Simulation summary

According to r²SCAN+rVV10, MoTe4Br in No. 2 has a monolayer electron affinity of 4.05 eV, a vertical distance between the top and bottom atoms of a layer of 4.58 Å, an interlayer d-spacing of the bulk of 6.60 Å and a closest atomic contact between neighboring layers of 3.67 Å.
At the r2SCAN level, CaPtSi3 in No. 107 shows a ΔEf of -0.68 eV per atom.
At the r²SCAN with HSE06 band edges level, Cu_Zn in Rb2ZnH4 in No. 62 shows a no. of unpaired e⁻ (charge +1) of 0.00, a no. of unpaired e⁻ (charge 0) of 1 and a no. of unpaired e⁻ (charge -1) of 0.00.
At the HSE06 level, the (102) face of Ag2CdSnS4 in No. 121 (Ag2CdSnS4-terminated, with Ag2CdSnS4 beneath, from the bulk band edges) shows a CBM depth below vacuum of 5.05 eV.
According to HSE06, In_Cd in ordered Cd0.25Zn0.75Te in No. 215 has an E(0/+1) - E_VBM of 2.02 eV and an E_CBM - E(0/+1) of 0.02 eV.
According to r2SCAN, the (100) surface of HoCo2In in Pmma (ending in half a plane of Co over HoCoIn) has a surface relaxation Δz of the outer Co atoms (relative to the slab center, outward positive) of -0.19 Å.
At the r²SCAN+rVV10 level, neutral V_As in ordered InSb0.5As0.5 in No. 122 (As-rich) shows a formation energy E_f of 2.67 eV.
At the HSE06 level, Ge_Si–Ge_Si in elemental silicon (Si) shows a binding energy of the complex for (Ge_Si-Ge_Si) (q = 0) from Ge_Si (q = 0) + Ge_Si (q = 0) (> 0 is attractive) of 0.00 eV.
According to r²SCAN+rVV10, the (100) face of YAgTe2 in No. 113 (Te-terminated, with YAg beneath, from the bulk band edges) has an ionization energy of 5.65 eV.
At the r²SCAN+rVV10 with HSE06 band edges level, O_Bi in Sr2MgBiSb in No. 36 shows a full width at half maximum of the emission band at 300 K for hole capture at charge 0 of 0.33 eV.
According to r2SCAN, Ca_Ga–Ca_Ga in gallium(III) nitride (GaN) has a binding energy of the complex for (Ca_Ga-Ca_Ga) (q = -1) from Ca_Ga (q = -1) + Ca_Ga (q = 0) (> 0 is attractive) of 0.05 eV and a binding energy of the complex for (Ca_Ga-Ca_Ga) (q = -2) from Ca_Ga (q = -1) + Ca_Ga (q = -1) (> 0 is attractive) of -0.57 eV.
According to r2SCAN, the (001) face of sodium ditellurite (Na2Te2O5) in No. 15 (O-terminated, with Te, Na, 2 O, O, Te, Na, 2 O, Na, Te, O, 2 O, Na, Te, O and TeO beneath) has a computed surface bandgap Eg of 3.37 eV.
At the r2SCAN level, the (10-10) surface of LaRh3Si2 in P6/mmm (ending in LaRh over Si) shows a WF of 3.60 eV.
At the r2SCAN level, a substitutionally disordered alloy of Cr0.5V0.5B in No. 63 shows an average magnitude of the local Cr spin moment (atomic spheres) of 0.23 μ_B.
At the HSE06 level, the (210) face of ordered Ga0.75Al0.25Sb in No. 215 (terminated by a half-occupied layer of Sb, with GaAl beneath, from the bulk band edges) shows a CBM depth below vacuum of 3.67 eV.
According to r²SCAN+U, the (105) face of ZnNi4O5 in No. 71 (ZnNi4O5-terminated, with ZnNi4O5 beneath, from the bulk band edges) has a CBM depth below vacuum of 2.25 eV.